Calculated properties

We ran Stillinger-Weber (force field) on CdZn5S3Se3 (space group P3m1) and found that its lowest zone-center optical phonon frequency (negative if imaginary) is 42.76 cm⁻¹.
When WNbSe3Te (space group P3m1, trigonal) (-2% biaxial strain in the (0001) plane) is calculated with rev-vdW-DF2, the a is 3.367 Å, the c lattice constant is 13.23 Å, the density is 8.195 g/cm³, the average distance from each atom to its closest neighbor is 2.598 Å, the minimum first-shell coordination distance d_min of Te is 2.724 Å and the longest Te–neighbour distance in the first coordination sphere is 2.724 Å.
We ran DFT-PBE on ZrS2O6 (space group Pa-3, cubic) and found that its cell volume per atom is 16.9 Å³ per atom.
When NbLaSr2O6 (space group P4/mmm, tetragonal) is calculated with DFT-PBE, the calculated E_g is 0.00 eV.
When RbInNi2F10 (space group Pmma) is calculated with PBE+U, the a is 7.804 Å, the b lattice parameter is 7.383 Å and the c lattice constant is 6.522 Å.
When Bi2Se (space group P-3m1, trigonal) (+3.6% uniaxial strain along [11-20], other dimensions held) is calculated with PBE+D3(BJ), the calculated E_g is 0.00 eV.
In experiments on Sn (Fd-3m), the Debye temperature is 210 K (gray, calorimetric, low-temperature limit). In experiments on Sn (I41/amd), the transverse speed of sound is 1594 m/s (293 K). In experiments on Sn (body-centred tetragonal, I41/amd), the Vickers hardness is 5.2 kgf/mm². In experiments on Sn (phase not stated), the longitudinal speed of sound is 3.32 km/s (plate (bulk) velocity). In experiments on Sn (tetragonal, I41/amd), the Poisson's ratio is 0.33 (298 K). When α-tin is calculated with DFT-PBE, the Poisson's ratio ν_H in the Hill approximation is 0.262, the estimated Vickers hardness (empirical correlation) is 3.061 GPa, the longitudinal wave velocity of the polycrystalline aggregate is 3.424 km/s, the transverse sound velocity v_t of the polycrystalline aggregate is 1.946 km/s and the elastic Debye temperature θ_D is 193.6 K.
We ran HSE06@PBE on Rb3As5O9 (space group P31m) (on the lattice of Cs3As5O9) and found that its calculated E_g is 4.19 eV.
When BiPb (space group P4/mmm, tetragonal) is calculated with DFT-PBE, the density is 10.77 g/cm³, the average distance from each atom to its closest neighbor is 3.530 Å, the a is 3.530 Å, the c lattice constant is 5.148 Å and the mean Pb-site bond distance (CN = 12) is 3.567 Å.
When AlGaN2 (space group P3m1, trigonal) is calculated with PET-OMat-S (machine-learned potential), the cell volume per atom is 11.2 Å³ per atom.
When PtNi2 (space group Cmcm) is calculated with DFT (LDA), the calculated E_g is 0.00 eV.
We ran PBE+SOC on ZrAl (space group P-6m2, hexagonal) (remark: doubtful) and found that its avg. Fermi velocity v_F is 3.397 10⁵ m/s.
When AuCoRb4C4 (space group P-3m1, trigonal) is calculated with MACE-MPA-0 (machine-learned potential), the cell volume per atom is 26.1 Å³ per atom.
We ran DFT-PBEsol on SnAuNi2 (space group Fm-3m, cubic) and found that its D(E_F) is 0.515 states/eV per atom, its avg. Fermi velocity v_F is 6.875 10⁵ m/s, its Voigt–Reuss–Hill shear modulus is 31.94 GPa, its VRH-averaged elastic modulus E is 90.29 GPa, its second-order elastic constant C11 is 184.6 GPa and its second-order elastic constant C12 is 169.3 GPa.
When Mg4TeSe3 (space group R3m, rhombohedral) is calculated with revTPSS, the formation energy from the elements is -1.20 eV/atom.
When GaAlSc2O6 (space group Cm, monoclinic) is calculated with DFT-PBEsol, the calculated direct band gap is 2.874 eV.